GaAl2BN4 [I-42m] by rMS-RPBEl => calculated smallest direct gap 3.337 eV
CdHg3STe3 [Amm2] by HISS => volume 32 Å³/atom
Sn₃Ge₃S₂Se₂Te₂ [Cm, #8] by PBEsol (remark: doubtful: differences from other cells or methods may come from unequal k-meshes, smearings or other settings) => lowest optical phonon at the zone centre (negative if imaginary) -33.40 cm⁻¹
La2SnN [R-3m] by r²SCAN+D3(BJ) => formation energy -1.1 eV/atom
dimolybdenum carbide (Mo₂C) [P-3m1, #164] by PBEsol => density of states within about 0.4 eV of the Fermi level 0.537 states/eV per atom
ZrTi₃Sb₂P₂ [P3m1, #156] by HSE06 => calculated band gap 0.0 eV
Si2GeC [P-4m2] by PBEsol => volume 15 Å³/atom
Li₂SnI₄ [C2/m, #12] by r²SCAN => volume 37 Å³/atom
AgMgInSe₃ [Cm, #8] by PET-OMat-S (machine-learned potential) => volume 28 Å³/atom
Gd₃ScN [Pm-3m, #221] by optB86b-vdW+U => net magnetic moment 4.6 μB/atom
NaRb2N [C2] by WC => shear modulus (Hill average) 5.67 GPa, Young's modulus (Hill average) 15.21 GPa, Poisson's ratio (Hill average) 0.342, longitudinal speed of sound in a polycrystal 2.838 km/s, transverse speed of sound in a polycrystal 1.389 km/s, elastic Debye temperature 150.5 K
Sn₅ZnS₃Se₃ [R3, #146] by MACE-MPA-0 (machine-learned potential) => volume 31 Å³/atom
Sr₆SSe₃Te₂ [C2/m, #12] by PBE0+SOC => calculated smallest direct gap 3.340 eV
stannite Cu2CdSiTe4 [I-42m], -3% uniaxial strain along [100] by r²SCAN => energy relative to the unstrained cell 3.234 meV/atom, uniaxial stress, positive in tension -1.197 GPa
YRhAuCu [Pmmm, #47] by rev-vdW-DF2 => volume 17 Å³/atom
Zr₃SeS₅ [R3, #146], (0001) plane strained biaxially by -0.5% by r²SCAN+D3(BJ) => volume 23 Å³/atom
SrAuGe3 [I4mm], on the lattice of SrAuSn3 by SOGGA => density of states within about 0.2 eV of the Fermi level 0.409 states/eV per atom
BaMg₂As₂O₈ [R-3, #148] by SevenNet-l3i5 (machine-learned potential) (remark: without LO-TO splitting) => highest zone-center phonon frequency 863 cm-1
CdSnAsSb [I2₁2₁2₁, #24] by PBEsol (remark: without LO-TO splitting) => highest zone-center phonon frequency 204 cm-1
K₃NaSe₄O₁₀ [Pm, #6], lattice parameters set to K₃NaS₄O₁₀ values by PBEsol => lowest optical phonon at the zone centre (negative if imaginary) -89.75 cm⁻¹, mean electronic relative permittivity 3.249, long-wavelength refractive index (mean over directions) 1.802
Sr₄Sb₂O [I4mm, #107], (001) plane strained biaxially by +2.4% by PET-OMat-S+D3(BJ) (machine-learned potential) => volume 31 Å³/atom
Mg₃HfTi₂N₆ [C2/m, #12] by PET-OMat-S (machine-learned potential) => bulk modulus 195 GPa
SnHg₃Se₂Te₂ [Fmm2, #42] by HSE06 => volume 27 Å³/atom
BaSrTi2N4 [I-4] by r²SCAN+D3(BJ)-ATM => static dielectric constant 18
BaTe [Pm-3m] by GW (G0W0@HSE06) => calculated smallest direct gap 2.174 eV
RbGeO6I [P312] by PBE0 => calculated smallest direct gap 5.620 eV
Hf₄N [Cmmm, #65], lattice parameters set to Ti₄N values by HSE12s => density of states within about 0.2 eV of the Fermi level 0.318 states/eV per atom
GaAlN₂ [Pmmn, #59] by r²SCAN => lowest optical phonon at the zone centre (negative if imaginary) 169.4 cm⁻¹, mean lattice thermal conductivity at 300 K 19.59 W/(m K), mean lattice thermal conductivity at 300 K with a single isotope of each element 19.71 W/(m K)
CsCa₂TaO₅ [Immm, #71] by PBEsol => calculated smallest direct gap 3.328 eV
AgPt3 [Pmmm] by LDA (remark: doubtful: it includes the strain energy of another functional's geometry) => formation energy 0.1 eV/atom
V₅Ni [P2/m, #10], (001) plane strained biaxially by +1.5% by PET-OMat-S (machine-learned potential) => lowest optical phonon at the zone centre (negative if imaginary) 148.3 cm⁻¹
CaInAlCl6 [P312] by HISS => volume 30 Å³/atom